Calculated properties

* C6H6BrN [P2_1/m], at 1.5 GPa: r2SCAN+D3(BJ) longest N bond length in the first coordination shell 1.336 Å, relative volume variation -9.743 %
* MnP-type PW [Pnma], -0.75% uniaxial strain along [010]: MS0 density of electronic states g(E) within roughly 0.2 eV on either side of the Fermi level 0.371 states/eV per atom
* RbMg4Bi3 [P4/mmm]: r²SCAN formation enthalpy -0.48 eV atom⁻¹
* FeO6PbSr2 [I4/m]: LDA+SOC (remark: not the ground state) net magnetic moment μ 0.31 Bohr magnetons per atom
* HLaS [P-6m2], at 9 GPa: HSE06 calculated lowest direct bandgap 3.266 eV, reciprocal of the direction-averaged inverse hole effective mass 0.363 m_e
* C3HfNbW [P3m1], on the lattice of TiWNbC3: PBEsol density of electronic states g(E) within roughly 0.2 eV on either side of the Fermi level 0.320 states/eV per atom
* CdH6Si [R-3]: HSE06 (remark: doubtful: it includes the strain energy of another functional's geometry) formation enthalpy 0.22 eV atom⁻¹
* MgHg2S3 [Cc]: PBEsol onset of the high-absorption region (α ≥ 10/μm) 2.158 eV, 589 nm reflectivity 25.83 %, refractive index n (λ = 589 nm) 2.995, imaginary refractive index (589 nm) 0.438, refractive index n (λ = 193 nm) 2.316, imaginary refractive index (193 nm) 1.456
* As2Ca3Hg3Sb [P-62m]: MACE-MPA-0 (machine-learned potential) (remark: without LO-TO splitting) maximum zone-center phonon frequency (no LO-TO splitting) 141 cm^-1
* O5Sb2 [C2/c]: r²SCAN formation enthalpy -1.49 eV atom⁻¹ [measured: formation enthalpy -971.9 kJ/mol (298 K)]
* Co3Ga [Cmcm], spins ferromagnetic: HISS (remark: doubtful) mean atomic volume 12.4 Å³ per atom
* tetrataenite (FeNi), +1.12% shear strain between [100] and [001]: HSE06 density of electronic states g(E) within roughly 0.2 eV on either side of the Fermi level 0.371 states/eV per atom, spin polarization ratio near the Fermi energy -48.38 %, max. atomic spin moment ms 3.041 μB [measured: unstrained Fe0.5Ni0.5 (alloy, Fm-3m): ordered moment 2.6 μB (for Fe, neutron diffraction and magnetometry)]